DFT-r2SCAN gives chlorine on the selenium site (next to 2 Ga and 2 In) in In3Ga3Se8 in R-3m (1 in 16) a N(E) within ~0.4 eV of E_F of 0.297 states/eV per atom.
DFT-PBEsol predicts that Cu substituting for Ni (next to 4 Mo and 8 Pt) in MoPt4Ni3 in C2/m (1 in 12) (remark: doubtful: it relaxed to a cell whose proportions differ from the given one's by over 8%) has a N(E) within ~0.4 eV of E_F of 1.342 states/eV per atom, a spin polarisation in the vicinity of the Fermi level of -8.06 %, a net magnetic moment of the simulation cell (spin only) of 2.08 μ_B and a maximum local spin moment of 0.231 μ_B.